DFT results

crystal & case & method & remark & Bader charge of Ta (ground state) [e] & Bader charge of Ta (with the core hole, counting its charge) [e] \\
\hline
bare cubic TaN(100), distorted & surface Ta atom (bonded to 5 N, and to O of the adsorbate; 0.6 Å below the adsorbate-free surface's top heavy atom; one of 2 alike) beside reacted EtCOOH (split into C3H5O2 (on Ta) and H (on Ta)), coverage 0.65 per nm² & r2SCAN on r2SCAN+rVV10 geometries & the thin slab distorts; the surface is metastable, as it has a lower form; other products may be lower & 1.96 & 1.48 \\